Task: estimate the r2SCAN result for near-interface N_O plus H in an a-HfO₂/a-In₂O₃ stack (in the amorphous In₂O₃, 5.5 Å away from interface 1) (remark: one site in one model; shallow levels aren't counted; the passivant doesn't stay bonded at the defect; includes a wider rearrangement of the stack; a more oxidized form may be more stable).
Answer: stable charge state q for any E_F in the a-In₂O₃ gap 6 e